DFT (PBEsol) gives Si doping on the Hf site in an amorphous HfO₂ capacitor stack with Pt(111) electrodes on both sides (within the amorphous HfO₂ layer, d = 3.2 Å from the electrode's outermost plane, interface 1, 6 O neighbours, 9.9×10¹³ cm^-2) (remark: one site in one model; not checked against measurements) an energy of formation with respect to silicon and hexagonal close-packed hafnium, evaluated at the electrode Fermi level of 2.40 eV.

DFT (PBEsol) gives an O vacancy in a stack of monoclinic HfO2(010) between Mo(110) electrodes with 5.6 more O per nm² (1.9 Å from the electrode's outer plane at interface 1, at a site bonded to 2 Hf + 1 Mo, 9.4×10¹³ per cm²) (remark: one site in one model; not checked against measurements) a defect formation energy, EF set by the metal electrode, μ from the total energy of the O₂ molecule of 4.82 eV, a scavenging energy for moving this site's O to an interstitial site inside the electrode (negative = favourable) of 3.85 eV and a ΔE(O: this site → nearer interface), negative if favorable of 1.04 eV.